Q: What does r2SCAN+D3(BJ)-ATM give for the (010) surface of Zr4Ta2C5 in C2/m (9.7 Å film)?
A: The surface formation energy is 4.19 J m-2.

Task: estimate the hybrid DFT (HSE06) result for the (100) face of Fe2PdNi in I4/mmm (3.6-Å-thick slab).
Answer: calculated energy gap 0.00 eV

Task: estimate the r2SCAN+rVV10 result for the (10-10) face of AgCuF6 in R-3 (4.5-Å-thick slab).
Answer: magnetic moment 0.00 μB per atom

Q: What does DFT (PBEsol) give for a neutral carbon interstitial in TiHf5C5N in P2/m (24-site supercell)?
A: The average DOS within approximately ±0.4 eV of the Fermi level is 0.193 states/eV per atom.